DFT results

HfTiNO in R3m was studied in MACE-MPA-0 (machine-learned potential), where its bulk modulus equals 204 GPa. BeAlGaO₄ (beryllium aluminum gallium oxide) in P2₁/m, #11 was studied in DFT (PBE), where its bulk modulus equals 150 GPa. Within MACE-MPA-0 (machine-learned potential), Li₂ScBiS₄ (lithium scandium bismuth sulfide) in C2/m, #12 is found to have a bulk modulus of 43 GPa. Within DFT (PBE), TaNbN2 in P-6m2 is found to have a bulk modulus of 327 GPa. B4PN3 in Pm-3m was studied in GFN1-xTB (tight binding), where its bulk modulus equals 274 GPa. Cs₂AlGaS₄ (cesium aluminum gallium sulfide) in C2, #5 was studied in DFT (PBEsol), where its bulk modulus equals 17 GPa. SnGeS4 in P3m1 was studied in PBE+D3(BJ), where its bulk modulus equals 38 GPa. Within DFT (PBE), In₂PAs in P-4m2, #115 is found to have a bulk modulus of 53 GPa. Within SevenNet-l3i5 (machine-learned potential), Fe5Co4Ni in P4/mmm (remark: doubtful: it relaxed to a cell whose proportions differ from the given one's by over 8%) is found to have a bulk modulus of 137 GPa. LaSiGeNbO₈ in I-4m2, #119 was studied in DFT (r2SCAN), where its bulk modulus equals 174 GPa. Within PET-OMat-S (machine-learned potential), SnSi₅N₈ in Pm, #6 is found to have a bulk modulus of 176 GPa. TaNbP₂ (tantalum niobium phosphide) in Pmm2, #25 was studied in MACE-MPA-0 (machine-learned potential), where its bulk modulus equals 209 GPa.